{"compound": "wurtzite GaN", "space_group": "P63mc", "system": "Ca on Ga's site next to P on N's site, charge 0, C3v symmetry", "method": "PBEsol at r²SCAN's lattice", "⟨d(P–Ga)⟩ over 3 Ga neighbors of the defect P [Å]": 2.209}
{"compound": "(110) facet of CoF2", "system": "reaction Co(CH3)* + F* + CH4(g) → Co(CH3)2* + HF(g) at a top Co atom (originally bonded to 5 F), 1.25 nm² cell", "method": "HSE06-D3(BJ)//r²SCAN+rVV10", "remark": "not checked against measurements", "reaction energy of the ligand's uptake [eV]": 2.64}
{"compound": "rutile (TiO2)", "system": "vacancy on the Ti sublattice, net spin 2 μB at charge 0 and 1 μB at charge -1", "method": "HSE06 hybrid DFT", "remark": "one charge is never the lowest (negative U); depends on the cell's size; such energies were too low in their lab check", "E_em^vert (e⁻ capture, initial q = 0) [eV]": 0.31}
{"compound": "aqueous conversion of [Y(C6H6O7)(H2O)5]⁺ (square antiprismatic, singlet, ligand bound by 1 alcohol OH and 2 carboxyl O, protonated at carboxyl O and coordinated alcohol O) to [Y(C6H6O7)(H2O)6]⁺ (square antiprismatic, singlet, ligand bound by 2 carboxyl O, protonated at alcohol O and carboxyl O)", "system": "balanced by liquid water; ligand, in any protonation state: citrate", "method": "ωB97M-V/SMD//B3LYP-D4 with no outer waters", "remark": "not checked against measurements", "standard-state Gibbs free energy change (25 °C) [kJ mol⁻¹]": 11.7}